C20H20N2NiO10 (space group P-1)
functional: r2SCAN+rVV10
Ni NQCC (absolute value): 13.0 MHz
Ni NQR frequency ν_NQR (highest line): 6.53 MHz

triclinic C20H17NO (space group P-1, #2)
functional: r2SCAN+rVV10
N NQCC (absolute value): 4.45 MHz
N NQR frequency ν_NQR (highest line): 3.57 MHz

rhombohedral Na4Mn3CrSe8 (space group R-3m, #166)
functional: r2SCAN
Cr NQCC (absolute value): 1.91 MHz
Cr NQR frequency ν_NQR (highest line): 0.956 MHz

monoclinic Co(VO)2(PO4)2 (space group P21/c, #14)
functional: r2SCAN+U
V NQCC (absolute value): 9.01 MHz
V NQR frequency ν_NQR (highest line): 1.93 MHz
V_zz at the P nucleus: -1.50 ×10²¹ V/m²
asymmetry parameter of the electric field gradient at P: 0.94

C20H22Cl2CuN2O2 (space group P-1)
functional: r2SCAN+rVV10
Cu NQCC (absolute value): 17.9 MHz
Cu NQR frequency ν_NQR (highest line): 10.2 MHz
V_zz at the O nucleus: 12.4 ×10²¹ V/m²
asymmetry parameter of the electric field gradient at O: 0.64
O NQCC (absolute value): 7.68 MHz
O NQR frequency ν_NQR (highest line): 2.16 MHz

monoclinic Cu2AsPO7 (space group Cm, #8)
functional: r2SCAN+U
As NQCC (absolute value): 121 MHz
As NQR frequency ν_NQR (highest line): 60.7 MHz
V_zz at the P nucleus: 5.32 ×10²¹ V/m²
asymmetry parameter of the electric field gradient at P: 0.45

monoclinic LaGaSe3 (space group C2/m, #12)
functional: r2SCAN+rVV10
Ga NQCC (absolute value): 20.2 MHz
Ga NQR frequency ν_NQR (highest line): 11.2 MHz

Sr2LaPd2 (space group P4/mbm)
functional: r2SCAN
La NQCC (absolute value): 41.1 MHz
La NQR frequency ν_NQR (highest line): 8.82 MHz
V_zz at the Pd nucleus: -8.81 ×10²¹ V/m²
asymmetry parameter of the electric field gradient at Pd: 0.97
Pd NQCC (absolute value): 141 MHz
Pd NQR frequency ν_NQR (highest line): 37.4 MHz

tetragonal CsRbYb2P2 (space group P4mm, #99)
functional: r2SCAN+rVV10
Rb NQCC (absolute value): 6.54 MHz
Rb NQR frequency ν_NQR (highest line): 3.27 MHz

triclinic Bi2ZnF12 (space group P-1, #2)
functional: r2SCAN+rVV10
Zn NQCC (absolute value): 3.59 MHz
Zn NQR frequency ν_NQR (highest line): 0.994 MHz

triclinic CuMoC2O4NH5 (space group P-1, #2)
functional: r2SCAN
Cu NQCC (absolute value): 70.9 MHz
Cu NQR frequency ν_NQR (highest line): 35.9 MHz
V_zz at the Mo nucleus: 6.73 ×10²¹ V/m²
asymmetry parameter of the electric field gradient at Mo: 0.12
Mo NQCC (absolute value): 3.58 MHz
Mo NQR frequency ν_NQR (highest line): 1.07 MHz

tetragonal C14H4N2O8Zn2 (space group P42/mnm, #136)
functional: r2SCAN+rVV10
N NQCC (absolute value): 3.49 MHz
N NQR frequency ν_NQR (highest line): 2.86 MHz
V_zz at the H nucleus: 2.91 ×10²¹ V/m²
asymmetry parameter of the electric field gradient at H: 0.05
H NQCC (absolute value): 0.201 MHz
H NQR frequency ν_NQR (highest line): 0.153 MHz